| Crystal | Symmetry | Functional | Remark | Heat of formation [eV per atom] |
|---|---|---|---|---|
| tetragonal AgSbH5F | I4mm, no. 107 | HSE06 | doubtful: it includes the strain energy of another functional's geometry | 0.01 |